First-principles data

Crystal	Symmetry	System	Functional	Remark	Result
Pd₂Si	P6̄2m	vacancy-mediated Bi diffusion, substitutional on the Pd site, paired with V_Pd	r²SCAN	not checked against measurements; the host rearranges differently round the pair and the lone vacancy	solute–vacancy binding enthalpy at 0 K (positive when the pair is bound) 0.53 eV
glassy MgSiO₃	-	reaction Si-O + H2 → Si-H + H-O of one molecule with one Si-O bond, one bond selected for low product energy, r = 1.62 Å, CN(attacked Si) = 4 O, CN(leaving O) = 1 Si + 2 Mg, angles to the bond at the leaving atom 91° and 170°	PBE0-D3(BJ) on r2SCAN+rVV10 geometries	not checked against measurements; a learned potential made the glass; other bonds change too; the search is unsure in glasses with a metal	energy of the pre-reaction complex relative to the gas-phase molecule and the bare glass 0.54 eV
ZrO₂ on Al₂O₃ (both amorphous)	-	O vacancy (charge 0; 4.2 Å into the amorphous Al2O3 from the interface; nearest its centre are Al at 1.5 Å, Al at 1.8 Å and Al at 1.9 Å) in a stack	PBEsol on HSE06 geometries	atoms' shifts narrowly missed their lab check; one small model of the interface	mean defect-induced chemical shift of the oxygen 1s binding energy (initial state, 2 atoms at 2.7 Å from the defect centre) -0.14 eV; defect-induced O 1s core-level binding-energy shift without final-state effects, for an individual atom 2.8 Å from the defect centre 0.18 eV; defect-induced O 1s core-level binding-energy shift without final-state effects, for an individual atom 2.9 Å from the defect centre -0.13 eV; defect-induced O 1s BE shift without final-state effects (one atom 3.1 Å from the defect center, lower signed value of the 2 site types there) -0.09 eV; defect-induced ΔEB(O 1s) (initial state, one atom 3.1 Å from the defect center, higher of 2 distinct values there) 0.05 eV; mean defect-induced chemical shift of the aluminum 2p binding energy (initial state, 2 atoms at 3.1 Å from the defect centre) 0.00 eV
2H-AlN	-	Pt_Al defect, charge 0, spin 3/2, about C3v symmetry, nucleus: N with 4 Al at 1.88 to 1.90 Å, 4.8 Å from the atom with the most spin, mean of 9 alike	HSE06	-	isotropic part of the nitrogen-14 hyperfine tensor 0.74 MHz; ¹⁴N dipolar HFCC A_dip (A∥ = A_iso + 2A_dip) 0.25 MHz; CQ(¹⁴N) -0.16 MHz; EFG asymmetry (Vxx − Vyy)/Vzz 0.33; spin density integrated over the atom's Voronoi cell 0.012 electrons; site-projected net spin of s character (PAW sphere) 0.001 electrons